Computed values

An O atom (bonded to 1 Ga and 2 Zn; 3.66 Å from the defect) at an O vacancy holding one H (charge +1; as H on metal; the missing O was bonded to 1 Ga and 2 Zn; nearest metals Zn at 1.9 Å, Ga at 1.9 Å, Zn at 2.3 Å, Zn at 3.5 Å and In at 3.6 Å) in amorphous In-Ga-Zn oxide (In:Ga:Zn = 1:1:4) was studied in LAK on r²SCAN geometries (remark: such values missed their lab check; a learned potential made the glass), where its ¹⁷O quadrupole coupling C_Q (eQV_zz/h) equals 3.63 MHz.